Calculated properties

The band of the wag of CH2 bonded to C and Zn (mixed with the rock of CH3 bonded to C; one mode per cell) at the reacting site after the step O-SiMe3* + ZnEt2 → O-ZnEt* + SiMe3Et (earlier: SiMe3(NMe2) binds at O-H and loses NMe2 as HNMe2) on hydroxylated α-cristobalite SiO<sub>2</sub>(101) (single silanols, 4.9 OH/nm²) (lateral cell size 1.6 nm²) was studied in rev-vdW-DF2 (remark: not checked against measurements; the product may have lower forms), where its infrared band strength per cell for out-of-plane polarisation equals 0.3 km/mol. Within r²SCAN on HSE06 geometries, a Nb dopant on a Hf site paired with an Al dopant on a Hf site (NbHf–AlHf) in baddeleyite-type hafnium dioxide (charge -1, spin 1/2, about C1 symmetry, nucleus: Nb with 7 O at 2.02 to 2.25 Å, part of the defect and with the most spin) is found to have a Voronoi spin population of the atom of 0.730 electrons. An O atom (bonded to 4 In; 3.76 Å from the defect) at an O vacancy (charge 0; the missing O was bonded to 3 In; nearest metals In at 1.9 Å, In at 2.0 Å, In at 2.5 Å, Zn at 3.0 Å and Zn at 3.1 Å) in a-InZnO (In:Zn = 2:1) was studied in DFT-r2SCAN (remark: not checked against measurements; a learned potential made the glass; with the core hole its sign may differ), where its initial-state O 1s core-level binding energy shift relative to the O average in the defect-free film equals -0.03 eV and its defect-induced initial-state shift in the O 1s binding energy of the same atom equals -0.12 eV. Within HSE06 on r²SCAN geometries, substitutional Mo on the Si site at the 90° Shockley partial dislocation in Si (silicon) (Fd-3m) (Burgers vector 1/6⟨112⟩, line along ⟨110⟩, glide plane (111), core structure: glide set, with the double-period reconstruction, one defect per 15.4 Å of line) (remark: the same calculation in r2SCAN missed its lab check) is found to have a binding energy to the dislocation (positive = attractive) for a mid-gap Fermi level, charge state -1 at the core and 0 in the bulk of 0.81 eV, a defect–dislocation binding energy for q = 0, positive for attraction of 0.68 eV and a defect–dislocation binding energy for q = -1, positive for attraction of 1.36 eV. CH3 adsorbed on Si-terminated NbSi2(10-12) precovered with 9.8 Si per nm² (1.53 nm² cell) was studied in rev-vdW-DF2, where its d(C_ads–Si_surf), shortest equals 1.89 angstrom and its C-H bond length of the adsorbed species equals 1.10 angstrom. A Zn atom (neighbours O at 1.88, 1.90 and 1.93 Å; nearest metal Zn at 2.84 Å; 2.27 Å from the defect) at an O vacancy (charge +2; the missing O was bonded to 1 Ga and 2 Zn; nearest metals Zn at 2.3 Å, Zn at 2.4 Å, Zn at 2.9 Å, Ga at 3.0 Å and Ga at 3.1 Å) in amorphous mixed oxide of indium, gallium and zinc in the atomic proportions 1:3:6 was studied in DFT-r2SCAN (remark: such values missed their lab check; a learned potential made the glass; includes a lasting rearrangement of the glass), where its C_Q (e²qQ/h) of ⁶⁷Zn equals 47.4 MHz and its asymmetry parameter of the nuclear quadrupole interaction equals 0.37. gaseous TaCl5(NH3) (name: amminepentachlorotantalum) was studied in binary-encounter-Bethe (BEB) theory on G0W0 levels//ωB97X-D3(BJ) (remark: not checked against measurements), where its total electron-impact ionization cross section at the peak equals 25.0 Å² and its electron energy E<sub>max</sub> at peak ionization cross section equals 69 eV. As in bcc Mo at the Σ = 3 symmetric tilt boundary, GB plane (112), rotation axis [1-10] (one solute per 0.73 nm² of boundary area) was studied in DFT-r2SCAN (remark: this method missed its lab check), where its energy change on moving the solute from a substitutional site in bulk Mo to the most stable segregation site equals -0.41 eV. The H interstitial paired with a P vacancy (H<sub>i</sub>–V<sub>P</sub>) in GaP (gallium(III) phosphide) (charge +1, spin 1/2, about Cs symmetry, nucleus: Ga with 1 H at 1.60 Å and 3 P at 2.35 to 2.36 Å, 3.91 Å from the atom with the most spin) was studied in PBEsol on HSE06 geometries (remark: this charge is never the stable one; the isotropic part lacks core polarization), where its A<sub>iso</sub>(⁶⁹Ga) equals 450 MHz and its axial hyperfine coupling constant b of ⁶⁹Ga (with A∥ = a + 2b) equals 16.1 MHz. Within r²SCAN+rVV10, the reaction Ga-O + HBr → Ga-Br + H-O of one molecule with one Ga-O bond in InGaZnO<sub>4</sub> in non-crystalline form (attack at Ga with 4 O nearest neighbors, breaking a typical 1.84 Å bond to O, which has 2 Ga and 1 Zn neighbors and bond angles of 118° and 122° with that bond) (remark: a learned potential made the glass; other bonds change too; the molecule falls apart with no barrier; the attacked bond doesn't fully break; includes a lasting rearrangement of the glass) is found to have a ZPE correction to ΔE<sub>rxn</sub> (relative to the separated gas molecule and glass) of 0.17 eV. orthorhombic Pbcn (No. 60) HfO<sub>2</sub> with Mg on 3.12% of the cation sublattice, compensating vacancies on 1.56% of the O sublattice and uncompensated vacancies on another 1.56% of the O sublattice (relaxed lattice parameters and positions (zero stress), one Hf<sub>31</sub>MgO<sub>62</sub> SQS, no configurational averaging) was studied in r²SCAN+rVV10, where its effective number of nearest neighbors of Mg equals 4.9, its mean bond length around Mg equals 2.035 angstrom, its effective number of nearest neighbors of Hf equals 5.7, its mean bond length around Hf equals 2.076 angstrom, its effective number of nearest neighbors of O equals 2.9 and its mean bond length around O equals 2.077 angstrom. The N interstitial paired with a S dopant on a C site (N<sub>i</sub>–S<sub>C</sub>) in 4H-silicon carbide (hexagonal C site, spin moment 1 μB in charge state 0 and 0 μB in charge state -1, metastable in charge state 0) was studied in DFT-r2SCAN (remark: one charge is never the lowest (negative U); this method missed its lab check), where its acceptor level (0/1−) above E<sub>v</sub> equals 1.19 eV and its acceptor level (0/1−) below E<sub>c</sub> equals 1.41 eV.